| Formula | System | Theory | Remark | Adsorption energy before reaction (negative if bound) [eV] | Reaction energy (from the separated reactants to the separated products) [eV] | Reaction energy (from the separated reactants to the adsorbed products, before desorption) [eV] | Desorption energy of the gaseous product [eV] |
|---|---|---|---|---|---|---|---|
| α-quartz SiO2(0001) with 9.7 geminal silanols per nm² | etch step (*O)SiF3 + HBr(g) → *OH + SiBrF3(g) (HBr breaking the last Si-O back bond; once the site has reacted with 1 HF), 1.44 nm² cell | HSE06-D3(BJ)//r2SCAN+rVV10 with a CCSD(T) cluster correction | not checked against measurements | -0.25 | 0.43 | 0.02 | 0.41 |